GdBiO$_3$ [No. 8] by r2SCAN and HSE06 → static dielectric constant 15.5